a C dangling bond (backed by three C, a C on a Si site of the top layer) with added S near the interface of SiO2 on the polar faces of 4H-SiC (model 4) (4H-SiC(0001) Si-face/SiO2, interface no. 1, 1.1 Å on the semiconductor side) was studied in r²SCAN (remark: one site in one model; the site was built around H, so may be tight; a lower structure may be missing; its depth differs with its charge; not checked against measurements), where its sulfur binding energy (positive when bound, relative to the free atom) for a charge-conserving reaction at q = 0 equals 2.17 eV, its sulfur binding energy (positive when bound, relative to the free atom) for a charge-conserving reaction at q = -1 equals 3.31 eV, its binding energy of S relative to the gas-phase atom (Fermi energy at the valence-band maximum of 4H-SiC, positive if favourable) equals 1.12 eV, its binding energy relative to an isolated S atom with the Fermi level at midgap of 4H-SiC (positive = bound) equals 2.17 eV and its S binding energy Eb (free-atom reference, positive if bound, EF at the 4H-SiC CBM) equals 3.04 eV.